Computed values

[PBEsol on r2SCAN geometries] interstitial Co in amorphous ZrSiO4, charge 0, mean over cells (remark: not checked against measurements; a learned potential made the glass; an electronic state is unsure; charge or spin leaves the guest in some cells): migration barrier over 10 Å from the lowest-energy site = 1.91 eV